First-principles data

Within r2SCAN+rVV10, a (110) slab of HgZr (P4/mmm) is found to have a specific surface energy of 1.6 J m⁻².
Within r2SCAN+rVV10, Se₄SiZn₂ (I4̄) (elements: metals) is found to have a lowest E_f (antisite pair) of 1.32 eV.
A (001) slab of Co₅MgTi₄ (P4/mmm) was studied in DFT (r2SCAN), where its work function Φ equals 3.3 eV.
Within the study of adsorption in HSE06+D4 (starting from r2SCAN's structures), a (102) slab of AgAlSe₄Zn₂ (I4̄2m) is found to have an E_ads of CO (HSE06+D4) of -0.66 eV.